Computed values

Q: What does r²SCAN give for F off-centre on a vacant Rh site in Rh (Fm-3m) (108-site supercell) (remark: not checked against measurements)?
A: The site preference energy over interstitial F (positive when the interstitial is less stable, any replaced atom going to the bulk) is 1.48 eV.